Q: What does rev-vdW-DF2 give for the Al(CH₃)₂Cl/Al₃Sc(111) adsorption system (Al/Sc-terminated, 8.6 CH₃/nm² preadsorbed) (A = 1.16 nm²)?
A: The q_ads (Bader) is -0.03 e, the ΔWF on adsorption is 0.33 eV and the highest-frequency harmonic mode of the adsorbate is 3009 cm^-1.

Task: estimate the r²SCAN+rVV10 result for XeF₂ on the unpassivated (111) face of bixbyite-phase Y₂O₃ (non-dissociative adsorption, θ = 0.52 nm⁻²) (remark: at best metastable, as a reacted form is lower in r2SCAN+rVV10).
Answer: adsorbate net charge from Bader analysis -0.07 e and E_vac(after adsorption) − E_vac(before adsorption) 0.07 eV

Q: What does rev-vdW-DF2 give for NH₂NH_ads on iridium (100)?
A: The q_ads (Bader) is -0.14 e, the work function change upon adsorption at one adsorbate per 1.19 nm² is -1.02 eV and the highest-frequency harmonic mode of the adsorbate is 3343 cm^-1.

Q: What does r²SCAN+rVV10 give for HBr on clean B3 (zinc-blende) ZnS(110) (non-dissociative adsorption, θ = 0.82 nm⁻²) (remark: at best metastable, as a reacted form is lower in r2SCAN+rVV10)?
A: The adsorbate net charge from Bader analysis is 0.05 e and the E_vac(after adsorption) − E_vac(before adsorption) is -0.42 eV.

Q: What does rev-vdW-DF2 give for Rh(CH₂CHCH₂)₃ on Rh(111) with 3.8 preadsorbed NH per nm² (A = 1.57 nm²)?
A: The q_ads (Bader) is -0.05 e and the ΔWF on adsorption is -0.57 eV.

Q: What does rev-vdW-DF2 give for Si₂H₆ on the Si-terminated RhSi(011) surface (MnP type, axes b < a < c) with a precoverage of 12.6 Si per nm² (A = 1.58 nm²) (remark: the search may have missed a lower arrangement of the layer)?
A: The q_ads (Bader) is -0.05 e, the ΔWF on adsorption is -0.01 eV and the highest-frequency harmonic mode of the adsorbate is 2153 cm^-1.

Task: estimate the r²SCAN+rVV10 result for Ru(EtCp)2 adsorbed on Ge(100)-(2×1), with one OH and one H on each dimer, and every OH on the same side of the row (non-dissociative adsorption, θ = 0.78 nm⁻²).
Answer: adsorbate net charge from Bader analysis 0.04 e and E_vac(after adsorption) − E_vac(before adsorption) -0.42 eV

Task: estimate the rev-vdW-DF2 result for (CH₃)₂NNH₂ adsorbed on Ru(0001) precovered with 1.3 dmpd per nm² (1.59 nm² cell, dmpd: 2,4-dimethylpentadienyl).
Answer: q_ads (Bader) 0.11 e, ΔWF on adsorption -0.61 eV and highest-frequency harmonic mode of the adsorbate 3305 cm^-1

Task: estimate the rev-vdW-DF2 result for SiCl₃ on CH₃-covered, Si-terminated NiSi₂(111) (CH₃ coverage 3.5 nm⁻²) (A = 1.15 nm²).
Answer: q_ads (Bader) -0.33 e, ΔWF on adsorption 0.49 eV and highest-frequency harmonic mode of the adsorbate 517 cm^-1

Task: estimate the rev-vdW-DF2 result for Mo(PhEt)2 adsorbed on Mo(321) precovered with 5.4 CO per nm² (1.67 nm² cell, PhEt: ethylbenzene) (remark: an adsorbate's ring lies on the surface, and has nearly left its metal).
Answer: q_ads (Bader) -1.13 e, ΔWF on adsorption -0.80 eV and highest-frequency harmonic mode of the adsorbate 3121 cm^-1

Task: estimate the rev-vdW-DF2 result for Al(CH3)2Cl adsorbed on Al-terminated Al3Ta(110) precovered with 8.6 Cl per nm² (1.4 nm² cell) (remark: the surface itself rearranges; an adsorbed state may be short-lived; the layer has a lower arrangement that the search missed; may include a further rebuilding of the surface).
Answer: q_ads (Bader) -0.85 e, ΔWF on adsorption -0.28 eV and highest-frequency harmonic mode of the adsorbate 3055 cm^-1

Q: What does r²SCAN+rVV10 give for CF₂/IrO₂(110), clean surface (non-dissociative adsorption, θ = 0.83 nm⁻²) (remark: the thin slab distorts; at best metastable, as a reacted form is lower in r2SCAN+rVV10)?
A: The adsorbate net charge from Bader analysis is 0.25 e and the adsorbate-induced work-function shift, Δφ is 0.16 eV.